gas-phase dissociative attachment (e + GeH(OH)$_3$ → OH⁻ + GeH(OH)$_2$) / B2GP-PLYP-D3(BJ)//ωB97X-D3(BJ) (remark: not checked against measurements) / thermodynamic threshold energy at 0 K: 2.78 eV
O$_2$ adsorbed on θ-TaN(0001) whose next N layer is fully replaced by NH, associative (non-dissociative) adsorption at 1.12 nm⁻² / r²SCAN+rVV10 (remark: the program warned about an electronic state; an idealized termination) / Bader charge on the adsorbate (net, positive for electron loss): -0.28 e / change in surface work function due to the adsorbate: 0.94 eV / adsorbate spin magnetic moment from Hirshfeld partitioning (absolute value): 1.68 μB
ZnInGaO$_4$ (R3m), zinc-site phosphorus, ordered cell, q = +3, no phonon-electron scattering, n$_{def}$ = 1e20 cm⁻³, isotropic average / HSE06 (partly with r²SCAN force constants) + T-matrix and Boltzmann transport (remark: the same calculation in r2SCAN missed its lab check on dopants that give free carriers; the real, disordered material conducts heat much less well) / lattice thermal conductivity κ$_L$ at room temperature in the mass-only approximation for defect scattering: 24.4 W m⁻¹ K⁻¹
hydroxylated ($\bar{1}$11) surface of monoclinic ZrO$_2$, with 4.5 bridging OH groups per nm², reaction BuSH → SBu* + H* (by S-H scission; BuSH = butanethiol), 10 Pa gas pressure, 1.33 nm² cell / transition-state theory on optB88-vdW//r²SCAN+rVV10 (remark: r2SCAN+rVV10 missed its lab check on sticking probabilities; includes a rearrangement of the surface; the product can fall back, so it assumes a further step that takes 1 s) / log10(net TOF / s⁻¹) at 150 °C, without competing reactions: -0.4 / log10(net TOF / s⁻¹) at 250 °C, without competing reactions: -2.9 / log10(net TOF / s⁻¹) at 350 °C, without competing reactions: -4.7 / log10(net TOF / s⁻¹) at 450 °C, without competing reactions: -6.0
thermal ALD of RuAl on Al-terminated RuAl(100) from [RuCl2(CO)3]2, then AlH(CH3)2, doses: 10 Pa for 2 s then 100 Pa for 10 s, with 5 s purges / a mean-field microkinetic model on RPBE//rev-vdW-DF2 (worse than guessing on published processes) (remark: this model missed its lab check; growth from the precursor alone may be false; the model has no sink for the precursor's carbon, so any that stays limits growth; some by-products' volatility is assumed; no growth of RuAl, with solid C favoured; that may be false, as this functional puts deposition too far uphill; the co-reactant alone keeps depositing its own metal; not yet steady) / net growth per cycle (GPC) of Al at 300 °C: 0.22 atoms/nm² / net growth per cycle (GPC) of Ru at 300 °C: 0.00 atoms/nm²
the reaction HCO* → CH* + O* on Rh(111) precovered with 4.0 C per nm², 1.01 nm² cell / rev-vdW-DF2 (remark: the layer rearranges into a higher form than its reference, and a lower one may exist) / C-O bond length in the transition state (breaking bond): 1.86 Å / modulus of the imaginary harmonic frequency of the transition structure on a rigid slab: 505 cm-1 / net adsorbate charge at the transition state from Bader analysis: -0.71 e / ZPE correction to the forward barrier: -0.06 eV
4-layer WS$_2$ with AbA CaC AbA BaB stacking, stacking order: bottom → top, anions: uppercase / rev-vdW-DF2 with spin-orbit coupling (remark: not checked against measurements) / valence-band maximum (VBM) at Γ vs. vacuum above the slab: -5.401 eV / wavefunction weight on layer 1 from the bottom at the valence band edge E$_v$: 9 % / wavefunction weight on layer 2 from the bottom at the valence band edge E$_v$: 35 % / wavefunction weight on layer 3 from the bottom at the valence band edge E$_v$: 43 % / wavefunction weight on layer 4 from the bottom at the valence band edge E$_v$: 12 % / conduction band minimum at 0.53 of the way along Γ–K relative to the top vacuum level: -4.397 eV
otherwise H-covered 4H-SiC(0001), reaction PH2* → PH* + H* (decomposition of an adsorbed fragment; the group's H moves to a surface Si atom that is two bonds from its site) at two neighbouring top atoms (Si-PH2 and bare Si), 0.98 nm² surface cell / rev-vdW-DF2//r²SCAN+rVV10 (remark: not checked against measurements) / reaction energy (ΔE$_{rxn}$): -0.28 eV
diamond cubic Si (Fd$\bar{3}$m), nitrogen on a lattice site, charge 0, spin 1/2, about C3v symmetry, nucleus: Si with 4 Si at 2.35 to 2.36 Å, 5.83 Å from the atom with the most spin, mean of 3 alike / PBEsol on HSE06 geometries (remark: the isotropic part lacks core polarization) / isotropic part of the ²⁹Si hyperfine tensor: -17.3 MHz / anisotropic ²⁹Si hyperfine constant b (A∥ = a + 2b): -1.81 MHz
HCN* dissociation to CH* + N* on the Al$_3$Sc(111) surface exposing both Al and Sc / rev-vdW-DF2 / C-N bond length in the transition state (breaking bond): 2.14 Å / modulus of the imaginary harmonic frequency of the transition structure on a rigid slab: 444 cm-1 / net adsorbate charge at the transition state from Bader analysis: -3.27 e / ZPE correction to the forward barrier: -0.05 eV
isolated neutral Rh–Os atom pair, zero of energy at infinitely separated atoms, lowest electronic state obtained / scalar-relativistic r²SCAN (remark: not checked against measurements; lacks spin-orbit coupling, which matters here) / interatomic potential at 1.1 Å: 142.9 eV / interatomic potential at 1.2 Å: 85.06 eV / interatomic potential at 1.3 Å: 49.67 eV / interatomic potential at 1.4 Å: 28.07 eV / interatomic potential at 1.5 Å: 15.02 eV / interatomic potential at 1.6 Å: 7.266 eV
reaction NH$_3$* + O* → NH$_2$* + OH* on the Ni/Si-terminated NiSi(111) surface / harmonic transition-state theory on rev-vdW-DF2 (remark: this method missed its lab check on barriers) / log10 k$_{fwd}$ (s⁻¹ per site, unit coverages) at 200 °C: 6.8 / log10 k$_{fwd}$ (s⁻¹ per site, unit coverages) at 300 °C: 7.7 / log10 k$_{fwd}$ (s⁻¹ per site, unit coverages) at 400 °C: 8.4 / log10 of the site-normalized backward rate constant in s⁻¹ at unit coverages, 300 °C: 6.1
Ge(100)-2×1 with the dangling bond of every dimer atom saturated by one H, etch step (*Ge)2(*GeH)GeH + NH3(g) → (*Ge)2GeH(NH2) + *GeH2 (NH3 breaking the Ge-Ge dimer bond), 1.28 nm² surface cell / r²SCAN+rVV10 (remark: this method missed its lab check on barriers) / forward barrier from the adsorbed state: 1.04 eV / ΔE$_{TS}$ vs. isolated reactants: 0.81 eV / reverse barrier: 0.47 eV / overall forward barrier (maximum energy rise between any two states in reaction order): 1.04 eV
the gas-phase dissociation AuO⁻ → Au⁻ + O / ωB97M-V//ωB97X-D3(BJ) (remark: not checked against measurements; unsure, as CCSD(T) disagrees; includes a large, rough spin-orbit shift; may be wrong, to judge by measurements) / 0 K dissociation energy: 2.36 eV
amorphous In$_2$O$_3$, O atom (bonded to 4 In; 3.25 Å from the defect) at an O vacancy holding two H (charge 0; as two H on metals; the missing O was bonded to 4 In; nearest metals In at 2.0 Å, In at 2.2 Å, In at 2.3 Å, In at 2.6 Å and In at 3.7 Å) / r2SCAN (remark: such values missed their lab check; a learned potential made the glass; the sign means little, as η is near 1) / NQCC C_Q for ¹⁷O: -1.97 MHz / EFG tensor asymmetry: 0.90
tetragonal (P42/nmc) ZrO2 with S on 3.12% of the anion sites, no external stress, supercell composition Zr$_{32}$O$_{62}$S$_2$ / r²SCAN+rVV10 (remark: not checked against measurements; the tetragonal cell is distorted, and is tetragonal only on average) / B$_{VRH}$: 177 GPa / shear modulus (Voigt–Reuss–Hill average): 54 GPa
a-TiO$_2$ with an OH site density of 4.1 sites/nm², reaction MoCl5 → MoCl4* + Cl* (with one of the surface's O pulled off it and onto the Mo), 10 Pa gas pressure, 1.46 nm² cell / transition-state theory on HSE06-D3(BJ)//r²SCAN+rVV10 (remark: r2SCAN+rVV10 missed its lab check on sticking probabilities; a higher saddle may lie on the way; includes a surface proton's move; one patch of a glass that a learned potential made; other bonds change too; the product can fall back, so it assumes a further step that takes 1 s) / log10(net TOF / s⁻¹) at 150 °C, without competing reactions: 4.2 / log10(net TOF / s⁻¹) at 250 °C, without competing reactions: 4.1 / log10(net TOF / s⁻¹) at 350 °C, without competing reactions: 4.1 / log10(net TOF / s⁻¹) at 450 °C, without competing reactions: 2.4
Li7Ge2 (Cmmm), r2SCAN structure, axes c < a < b / PBEsol + Boltzmann transport with a constant mean free path (remark: not checked against measurements) / transverse orbital magnetoresistance Δρ/ρ at Bλ = 100 T nm (averaged over three axes): 1.2 % / transverse orbital magnetoresistance Δρ/ρ at Bλ = 1000 T nm (averaged over three axes): 45 % / longitudinal orbital MR ratio [ρ(B) − ρ(0)]/ρ(0) at Bℓ = 100 T nm, three-axis mean: 0.47 % / longitudinal orbital MR ratio [ρ(B) − ρ(0)]/ρ(0) at Bℓ = 1000 T nm, three-axis mean: 22 %
one Na atom on a free-standing octahedral (1T) TiS$_2$ monolayer missing one S atom from its upper face / RPBE on r²SCAN+rVV10 geometries (remark: the same calculation in r2SCAN+rVV10 missed its lab check) / E$_{bind}$ at the most favourable binding site, free-atom reference, positive when bound: 2.50 eV / ΔE$_{TS}$ for atom permeation, referenced to the gas-phase atom: 1.26 eV / energy at the most stable site relative to an adatom on the pristine sheet: 0.09 eV / E$_{TS}$ for penetration vs. adatom on the pristine sheet: 3.85 eV
[B(HPO$_4$)(OH)$_2$]- (solvent: water), trigonal planar, singlet, ligand bound by 1 phosphoryl O, protonated at phosphoryl O; ligand, in any protonation state: phosphate / ωB97M-V/SMD//B3LYP-D4 with 12 explicit outer waters / summed IAO partial charge of the outer waters: -0.19 e
O$_2$ adsorbed on the (0001) face of ruthenium with an existing adlayer of 1.3 EtCp/nm², surface cell area 1.59 nm² / rev-vdW-DF2 (remark: this method missed its lab check on clean surfaces; an adsorbed state may be short-lived; only a state on top of the layer, and a chemisorbed one may have been missed) / adsorption energy, with more negative values meaning stronger binding: -0.18 eV
amorphous indium gallium zinc oxide with an atomic ratio of In:Ga:Zn = 2:1:2, Zn atom (bonded to 4 O; 3.95 Å from the defect) at interstitial H (charge -1; as a hydroxyl; nearest metals Zn at 2.3 Å, Zn at 2.4 Å, In at 2.5 Å, In at 2.7 Å and In at 3.3 Å) / LAK on r²SCAN geometries (remark: such values missed their lab check; a learned potential made the glass; metals trap two of the electrons, and in HSE06 such forms are almost never as stable as charge +1; includes a lasting rearrangement of the glass) / C_Q(⁶⁷Zn): -20.3 MHz
isolated neutral C–O atom pair, zero of energy at infinitely separated atoms, lowest electronic state obtained / scalar-relativistic Hartree-Fock (remark: not checked against measurements) / interatomic potential at 0.25 Å: 746.2 eV / interatomic potential at 0.3 Å: 509.2 eV / interatomic potential at 0.35 Å: 367.9 eV / interatomic potential at 0.4 Å: 271.8 eV / interatomic potential at 0.45 Å: 198.0 eV / interatomic potential at 0.5 Å: 140.2 eV
the gas-phase dissociative electron attachment e⁻ + FeF3 → FeF2 + F⁻ / r²SCAN-D4//ωB97X-D3(BJ) (remark: not checked against measurements) / thermodynamic threshold energy at 0 K: 0.65 eV